Simulation summary

formula & system & method & calculated smallest direct gap [eV] & expt. \\
\hline
rock-salt potassium fluoride & uniaxial [111] strain of +1% & GW (G₀W₀@LDA) & 10.15 & unstrained KF (Fm-3m): band gap 11.0 eV \\